Calculated properties

r²SCAN predicts that Ag2InAl2 (P4/mbm) has an EFG tensor eigenvalue V<sub>zz</sub> for Ag of 6.60 ×10²¹ V/m², an asymmetry parameter of the electric field gradient at Ag of 0.54, an EFG tensor eigenvalue V<sub>zz</sub> for In of -14.3 ×10²¹ V/m², an asymmetry parameter of the electric field gradient at In of 0.00, an In quadrupolar coupling constant C<sub>Q</sub> (absolute value) of 267 MHz and a highest-frequency In NQR line of 44.5 MHz.

r2SCAN+rVV10 predicts that monoclinic tritellurium dichloride (P2<sub>1</sub>/c) has a G of 11.8 GPa, an E-modulus of 29.5 GPa, a Poisson's ratio of 0.24, a theoretical density of 4.88 g/cm3, a bulk modulus −V(∂P/∂V) of 18.5 GPa and a universal anisotropy index (5G_V/G<sub>R</sub> + K<sub>V</sub>/K<sub>R</sub> − 6) of 0.67. Measurements on it find a density of 4.9 g/cm³ (single crystal, observed density, direct density measurement).